Calculated properties

trirutile-type MnSb2O6 was studied in r²SCAN+U, where its hole effective mass in the ab plane equals 6.8 m0 and its hole mass parallel to the c-axis equals 18 m0.

Within r²SCAN+rVV10, C16H14IN3O2 (P1) is found to have an effective mass of electrons of 19.00 m0.

Within DFT-r2SCAN, RhVTi (Cmmm) is found to have a Ti 3d contribution to N(EF) in states per eV per Ti atom of 0.43, a V 3d contribution to N(EF) in states per eV per V atom of 0.57 and a Rh 4d contribution to N(EF) in states per eV per Rh atom of 0.35.

Within r²SCAN+rVV10 shifted to the HSE06 gap, C6H11O5N (P1) is found to have a principal refractive index at 589 nm (axis inclined 27° to c) of 1.56, a refractive index at 589 nm in a direction 12° from the a axis of 1.61 and an index of refraction at 589 nm along a principal axis tilted 34° from b of 1.64.

Within DFT-r2SCAN, Au2RhLa (C2/c) is found to have a real part of the dielectric constant at a wavelength of 633 nm of 3.4 and an ε2 at 633 nm of 17.

Within DFT-r2SCAN, Ru3MoP2 (Pmc21) is found to have a R(450 nm) of 54 %, a R(550 nm) of 59 %, a R(633 nm) of 60 % and a R(650 nm) of 59 %.

HoN (Fm-3m) was studied in DFT-r2SCAN, where its bulk modulus divided by modulus of rigidity equals 1.29, its longitudinal sound velocity vL equals 5.92 km/s, its shear sound velocity equals 3.66 km/s, its average sound speed v_avg equals 4.03 km/s, its Debye characteristic temperature equals 495 K and its minimum phonon thermal conductivity equals 1.3 W/m·K.

GaGeTe3 (Cmc21) was studied in r²SCAN+rVV10, where its average Bader charge of Ga equals 0.66 e, its average Bader charge of Ge equals 0.47 e and its average Bader charge of Te equals -0.38 e.